First-principles data

Au$_{2}$SiTe$_{4}$ (space group I$\bar{4}$2m, no. 121)
functional: HSE06
near-Fermi-level density of states (DOS, window half-width ≈ 0.2 eV): 0.550 states/eV per atom

NaLiTe (space group P4/nmm), (100) surface, 9.0 Å film
functional: GW (G₀W₀@r2SCAN)
calculated bandgap: 4.0 eV

Pt$_{6}$Ga$_{8}$Si (space group R$\bar{3}$, no. 148), neutral Pt monovacancy, cell size N$_{atoms}$ = 30
functional: HSEsol
near-Fermi-level density of states (DOS, window half-width ≈ 0.4 eV): 0.218 states/eV per atom

Ti$_{5}$Pd (space group Cmmm, no. 65)
functional: r2SCAN
formation energy per atom: -0.2 eV/atom

FePtPdNi (space group Amm2, no. 38), neutral Pt-on-Ni antisite defect (site 1 of 2), cell size N$_{atoms}$ = 32
functional: r2SCAN
mean outward relaxation of the nearest neighbours around the defect: 0.046 angstrom
maximum host-atom displacement: 0.080 angstrom

Nb$_{2}$MoCu (space group P4/mmm, no. 123), Hf substitutional on Mo, sublattice concentration 1/8
functional: HSE06
substitutional energy: 1.1 eV

Ti$_{2}$Nb$_{3}$CN$_{4}$ (space group P$\bar{6}$m2, no. 187), neutral N monovacancy (next to 3 Nb and 3 Ti), cell size N$_{atoms}$ = 40
functional: r2SCAN
mean outward relaxation of the nearest neighbours around the defect: 0.054 angstrom
maximum host-atom displacement: 0.128 angstrom

Au$_{2}$CuIn$_{2}$Sn (space group P$\bar{4}$m2, no. 115), Pd substitutional on Cu, sublattice concentration 1/4
functional: MACE-MPA-0 (machine-learned potential)
substitutional energy: -0.6 eV

BaMg2Ge2 (space group I4/mmm)
functional: MS2
near-Fermi-level density of states (DOS, window half-width ≈ 0.4 eV): 0.291 states/eV per atom

TaMo$_{5}$(11$\bar{2}$0) (space group P$\bar{3}$m1, no. 164), t$_{film}$ = 6.7 Å
functional: r2SCAN+SOC
remark: doubtful: it includes the strain energy of another functional's geometry
surface energy per unit area: 3.1 J/m²

Zn$_{6}$SeTe$_{5}$ (space group Pmm2, no. 25)
functional: HSE06
calculated widest DOS gap near the Fermi level E$_{F}$: 1.975 eV
calculated energy separation between the highest filled and lowest empty states: 1.975 eV

LuRhSn(10$\bar{1}$0) (space group P$\bar{6}$2m, no. 189), t$_{film}$ = 13.0 Å
functional: r2SCAN+SOC
remark: doubtful
near-Fermi-level density of states (DOS, window half-width ≈ 0.2 eV): 0.616 states/eV per atom